First-principles data

At the r2SCAN meta-GGA level, Br2 Li1 O4 Sb3 (Amm2) shows an elastic constant (C44) of 19.1 GPa, an elastic constant (C55) of 15.0 GPa and an elastic constant (C66) of 21.8 GPa.

At the r2SCAN meta-GGA level, Sr3BCNCl2 (Pnma) shows an elastic constant (C11) of 70.7 GPa, an elastic constant (C12) of 25.5 GPa, an elastic constant (C13) of 34.4 GPa, an elastic constant (C22) of 95.5 GPa, an elastic constant (C23) of 28.6 GPa and an elastic constant (C33) of 108 GPa.

At the r2SCAN meta-GGA level, Co1 La2 Ni1 (Amm2) shows an elastic constant (C44) of 16.3 GPa, an elastic constant (C55) of 13.0 GPa and an elastic constant (C66) of 15.5 GPa.

According to r2SCAN meta-GGA, Ti2Ga3 (P4/m) has an elastic constant (C11) of 209 GPa, an elastic constant (C12) of 67.0 GPa, an elastic constant (C13) of 80.2 GPa, an elastic constant (C33) of 199 GPa, an elastic constant (C44) of 103 GPa and an elastic constant (C66) of 67.1 GPa.

At the r2SCAN meta-GGA level, Au2 Ni4 Si7 (C2/m) shows an elastic constant (C46) of -17.0 GPa.

At the r2SCAN meta-GGA level, As1 Pd6 Sr2 (C2/m) shows an elastic constant (C44) of 21.5 GPa, an elastic constant (C55) of 37.4 GPa, an elastic constant (C66) of 33.4 GPa, an elastic constant (C15) of 4.1 GPa, an elastic constant (C25) of -2.8 GPa and an elastic constant (C35) of 6.1 GPa.

According to r2SCAN meta-GGA, As1 Fe1 Mn3 P3 (Pm) has an elastic constant (C46) of 1.6 GPa.

At the r2SCAN meta-GGA level, Ga2 Te2 Y7 (Imm2) shows an elastic constant (C44) of 28.9 GPa, an elastic constant (C55) of 45.2 GPa and an elastic constant (C66) of 49.7 GPa.

According to r2SCAN meta-GGA, Cr2 V1 (Cmcm) has an elastic constant (C11) of 239 GPa, an elastic constant (C12) of 36.3 GPa, an elastic constant (C13) of 46.0 GPa, an elastic constant (C22) of 241 GPa, an elastic constant (C23) of 87.5 GPa and an elastic constant (C33) of 202 GPa.

According to r²SCAN+rVV10, Cu2 Hg1 Se2 Sn1 Te2 (Fmm2) has an elastic constant (C44) of 25.0 GPa, an elastic constant (C55) of 28.5 GPa and an elastic constant (C66) of 12.3 GPa.

At the r²SCAN+rVV10 level, Bi1 F5 N2 (Immm) shows an elastic constant (C11) of 150 GPa, an elastic constant (C12) of 5.0 GPa, an elastic constant (C13) of 6.3 GPa, an elastic constant (C22) of 13.9 GPa, an elastic constant (C23) of 3.3 GPa and an elastic constant (C33) of 18.0 GPa.

At the r2SCAN meta-GGA level, SrYCuSeS2 (Cmcm) (remark: elastically unstable) shows an elastic constant (C11) of 136 GPa, an elastic constant (C12) of 36.2 GPa, an elastic constant (C13) of 19.8 GPa, an elastic constant (C22) of 79.4 GPa, an elastic constant (C23) of 26.5 GPa and an elastic constant (C33) of 99.9 GPa.

At the r²SCAN+rVV10 level, Bi12 Ir4 Sr1 (Im-3) shows an elastic constant (C11) of 170 GPa, an elastic constant (C12) of 45.5 GPa and an elastic constant (C44) of 29.6 GPa.

At the r2SCAN meta-GGA level, Ac1 O6 Rh1 Te1 (P312) shows an elastic constant (C11) of 235 GPa, an elastic constant (C12) of 137 GPa, an elastic constant (C13) of 98.2 GPa, an elastic constant (C33) of 176 GPa, an elastic constant (C44) of 58.5 GPa and an elastic constant (C15) of 21.6 GPa.

According to r2SCAN meta-GGA, Al3 La2 Mg1 (R-3m) has an elastic constant (C11) of 115 GPa, an elastic constant (C12) of 32.4 GPa, an elastic constant (C13) of 32.4 GPa, an elastic constant (C33) of 124 GPa, an elastic constant (C44) of 44.3 GPa and an elastic constant (C14) of -1.5 GPa.

According to r2SCAN meta-GGA, Cr1 Mo4 Ti1 (C2/m) has an elastic constant (C44) of 83.1 GPa, an elastic constant (C55) of 90.9 GPa, an elastic constant (C66) of 127 GPa, an elastic constant (C15) of -12.8 GPa, an elastic constant (C25) of -15.9 GPa and an elastic constant (C35) of 32.1 GPa.